Calculated properties

formula & space group & system & functional & remark & result \\
\hline
AgOsCa$_2$O$_6$ & Fm$\bar{3}$m, cubic & - & WC & - & volume 13.4 Å³ per atom \\
ordered Hf$_{0.25}$Ti$_{0.75}$O$_2$ & Cmmm, orthorhombic & ε$_{biax}$ = -0.5% in the (001) plane & PBEsol & without LO-TO splitting & ω$_{max}$(Γ) 808 cm-1 \\